First-principles data

a-InGaZnO$_{4}$ at a low density of 4.75 g/cm³, O atom (bonded to 1 Ga and 2 Zn; 3.26 Å from the defect) at an O vacancy holding one H (charge -1; as H on metal; the missing O was bonded to 1 In, 1 Ga and 1 Zn; nearest metals In at 2.0 Å, Zn at 2.0 Å, Ga at 2.0 Å, Ga at 3.0 Å and Zn at 3.7 Å) | r²SCAN (remark: such values missed their lab check; a learned potential made the glass; it may ionize in a larger cell; metals trap two of the electrons, and in HSE06 such forms are almost never as stable as charge +1) | ¹⁷O quadrupole coupling constant (C_Q): 5.58 MHz | EFG asymmetry parameter η: 0.20
alpha-quartz silicon dioxide, complex formed by a C substitutional on Si and a C substitutional on O, charge +2, C1 symmetry, local vibrational mode: the 4th highest of 4, shared by the defect's C and C, in a phonon gap | r²SCAN (remark: its lab check passed, but had no case like this) | harmonic vibrational frequency: 1004 cm-1 | harmonic LVM frequency ω of the doubly ¹³C-labeled defect (both ¹²C replaced): 980 cm-1